First-principles data

Crystal, System, Theory, Remark, Result
free-standing (001) slab of polar orthorhombic (Pca21) Hf0.5Zr0.5O2 with 6 cation layers, "polar axis c, Hf and Zr in alternate planes, with 2 H2O taken up on each face and 1 × (H⁺ taken off on the positive face and H⁺ added on the negative face) per 26 Å² cell", r²SCAN+rVV10, not checked against measurements, "avg. OH–cation bond length (CN 2, negative polar face) 2.19 Å; average Bader charge q_B of OH bridging 2 cations on the negatively polarised face -0.69 e; mean metal–H2O distance for H2O bonded to 1 metal atom at the negative polar face 2.28 Å; average Bader charge q_B of H2O attached to 1 cation on the negatively polarised face -0.02 e"
free-standing (111) slab of polar orthorhombic (Pca21) HfO2 with 3 cation layers, "polar axis c, with 4 H2O taken up on each face per 45 Å² cell", r²SCAN+rVV10, not checked against measurements, "avg. OH–cation bond length (CN 2, positive polar face) 2.18 Å; Bader charge averaged over OH species bonded to 2 cations at the surface with positive bound charge -0.71 e; avg. OH–cation bond length (CN 3, positive polar face) 2.28 Å; Bader charge averaged over OH species bonded to 3 cations at the surface with positive bound charge -0.69 e; mean bond distance to the cation for 1-coordinate H2O on the positively polarised face 2.41 Å; mean Bader charge on H2O bonded to 1 cation at the positive polar face -0.01 e"
free-standing (111) slab of polar orthorhombic (Pca21) ZrO2 with 5 cation layers, "polar axis c, with 3 H2O taken up on each face and 1 × (H⁺ taken off on the positive face and H⁺ added on the negative face) per 46 Å² cell", r²SCAN+rVV10, not checked against measurements, "avg. OH–cation bond length (CN 2, negative polar face) 2.20 Å; average Bader charge q_B of OH bridging 2 cations on the negatively polarised face -0.70 e; mean metal–H2O distance for H2O bonded to 1 metal atom at the negative polar face 2.37 Å; average Bader charge q_B of H2O attached to 1 cation on the negatively polarised face 0.01 e"
"12-cation-layer α-Al2O3(10-10) slab (corundum, R-3c) in vacuum", "indexed on a 4.8 × 4.8 × 13.0 Å cell, with 2 NH3 taken up on each face per 62 Å² cell", r²SCAN+rVV10, not checked against measurements, average M–OH bond length for surface OH coordinated to 2 cations 1.87 Å; average net charge from Bader analysis of surface OH attached to 2 metal centers -0.86 e